Simulation summary

| compound | symmetry | case | theory | ionization energy [eV] |
|---|---|---|---|---|
| Pb4S3Se | P21/m | (001) surface, 11.9 Å film | N12-SX | 4.65 |
| CdPb3S2Se2(10-10) surface | R-3m | slab thickness = 3.6 Å | DFT (PBEsol) | 4.34 |
| ordered In0.5Ga0.5Bi(110) surface | I-42d | slab thickness = 9.2 Å | BEEF-vdW | 4.29 |
| Al3AsSb2(100) surface | I-4m2 | slab thickness = 10.6 Å | TASK | 5.15 |